Simulation summary

Al(acac) adsorbed on Al/Cu-terminated η2-CuAl(001) (axes b < c < a), acac: acetylacetonate by rev-vdW-DF2 => longest C–O bond in the adsorbed species 1.48 Å
Rh(211) precovered with 5.6 CH3/nm² and bearing adsorbed Rh(C2H4)2(acac), 1.78 nm² cell, acac: acetylacetonate by rev-vdW-DF2 => longest C–O bond in the adsorbed species 1.36 Å